Q: What does GGA-PBE give for Pd₈PtSe [Cmmm]?
A: The highest magnetic moment on any atom is 0.29 μ_B, the μ0M is 0.06 T, the Fermi-level spin polarization magnitude is 16 % and the lowest energy among non-FM spin configurations, referenced to FM is 0.0 meV per magnetic atom.

Q: What does r²SCAN give for Gd2Co7-type Th₂Fe₇?
A: The highest magnetic moment on any atom is 2.72 μ_B, the μ0M is 1.26 T and the Fermi-level spin polarization magnitude is 43 %.
Experiment gives Th2Fe7 (Ce2Ni7 type, P63/mmc) a saturation moment per atom of 1.07 μB (0 K).

Q: What does r²SCAN+rVV10 give for Cs₃FeS₅ [C2/m]?
A: The highest magnetic moment on any atom is 3.18 μ_B, the μ0M is 0.00 T and the lowest energy among non-FM spin configurations, referenced to FM is -578 meV per magnetic atom.

Task: estimate the r²SCAN+U result for Sr4FeO5 [Immm].
Answer: highest magnetic moment on any atom 3.31 μ_B, μ0M 0.00 T and lowest energy among non-FM spin configurations, referenced to FM -85 meV per magnetic atom